Computed values

RhCu(101) surface (I41/amd), 9.9 Å thick layer; mBEEF (remark: doubtful: it includes the strain energy of another functional's geometry); γ_surf 1.84 J/m²
L12 uranium trialuminide(111) surface, 12.2 Å thick layer; DFT (r2SCAN) (remark: not the ground state); largest atomic spin magnetic moment 2.548 μ_B
Ca2La3Ir2(110) surface (C2/m), 3.7 Å thick layer; DFT (PBEsol); γ_surf 0.87 J/m²
Rb3IrO4 (I4/mmm), Cl substituting for O, 25% Cl; DFT (r2SCAN); a 7.229 Å; mean separation between the doped site and its nearest neighbour (NN) 3.089 Å; volume change per atom 34.64 %
BaMnRhP2(100) surface (I-4m2), 7.8 Å thick layer; MACE-MPA-0 (machine-learned potential); γ_surf 1.05 J/m²
LuH2Br (R-3m), 2D sheet, 2 ML; HSE06+D3; thickness t measured between outermost atomic centres 17.32 Å; average layer spacing d_avg 10.39 Å
La2Cu2Ga(101) surface (P4/mbm), 3.5 Å thick layer; DFT (r2SCAN); γ_surf 1.05 J/m²
stannite-type silver zinc tin sulfide, Nb_Ag, 1 out of 10; PET-OMat-S (machine-learned potential); energy of substitution 0.16 eV
Ta3W5C3N5 (Pm), neutral N vacancy (site 2 of 5), 32-atom cell; DFT (r2SCAN); N(E) within ~0.4 eV of EF 0.391 states/eV per atom
Ca2Mg3Zn(10-10) surface (P63/mmc), 5.3 Å thick layer; DFT (r2SCAN); γ_surf 0.72 J/m²
CoNi2Cu (R-3m), (11-20) surface, 6.2 Å film; PET-OMat-S (machine-learned potential); γ_surf 2.27 J/m²
Au2Sn3(0001) surface (P63/mmc), 6.6 Å thick layer; DFT (PBEsol); N(E) within ~0.2 eV of EF 0.537 states/eV per atom
Sc2Pd2Ag(100) surface (P4/mbm), 7.3 Å thick layer; DFT (r2SCAN); E_vac − EF 3.33 eV
InSn3, (0001) film, about 11 Å thick, with Al for the outermost In; HSE12s+SOC; theoretical Eg 0.00 eV
NiAl2, film with its surfaces parallel to the (100) planes, thickness ≈ 8 Å, indexed as {100} in the underlying tetragonal cell, Si substituted for the outermost Al; hybrid DFT (HSE06); theoretical Eg 0.00 eV
Mg2ZrRh (P4mm), neutral Mg vacancy (13-fold site), 32-atom cell; MS0; N(E) within ~0.4 eV of EF 0.660 states/eV per atom
CaZnGe (P63/mmc), V_Ca^{×}, 24-atom supercell, referenced to the pure elements; hybrid DFT (HSE06) (remark: doubtful: it includes the strain energy of another functional's geometry); energy of formation 3.47 eV
U2PN2 (I4/mmm); hybrid DFT (HSE06); theoretical Eg 0.00 eV
Cu2ZnO3 (Pmmn); DFT (PBEsol); formation enthalpy -0.81 eV per atom
LaIr2GaGe(100) surface (P4/nmm), 6.3 Å thick layer; r²SCAN+D3(BJ); E_vac − EF 3.92 eV
BiIn3S6(010) surface (P21/m), 3.9 Å thick layer; DFT (PBEsol); electron affinity χ 4.34 eV
FeCo2Pt5Ni2 (P2/m), (110) surface, 4.6 Å film; hybrid DFT (HSE06) (remark: doubtful: it includes the strain energy of another functional's geometry); γ_surf 2.03 J/m²
Ti4VAl2C3 (R3m), Vac_Ti^{×} (site 3 of 4), 40-atom supercell, referenced to the pure elements; SevenNet-0 (machine-learned potential); energy of formation 4.20 eV
Y6AlSb2(10-10) surface (P-62m), 7.1 Å thick layer; DFT (r2SCAN); γ_surf 0.92 J/m²